Formula & Symmetry & Case & Method & WF [eV] \\
\hline
Cu$_4$MnSe$_4$ & I$\bar{4}$2m, No. 121 & (001) surface, 16.7 Å film & GGA-PBEsol & 4.36 \\